Simulation summary

Calculations on a C atom (bonded to 4 C; one of 2 alike) of intact adsorbed 2,2,6,6-tetramethyl-3,5-heptanedione (enol) on bare Cu(111) (coverage 0.67 per nm²) with r2SCAN ΔSCF on r2SCAN+rVV10 geometries (remark: not checked against measurements) yield a core-level C 1s binding-energy shift (relative to C bonded to 4 C in gaseous Hthd, a mean over 2 such atoms, after adding the adsorbate-free surface's work function) of -0.51 eV, an initial-state part of the C 1s shift (relative to C bonded to 4 C in gaseous Hthd, a mean over 2 such atoms, after adding the adsorbate-free surface's work function) of 1.01 eV and a final-state (screening) part of the C 1s shift (relative to C bonded to 4 C in gaseous Hthd, a mean over 2 such atoms, after adding the adsorbate-free surface's work function) of -1.52 eV.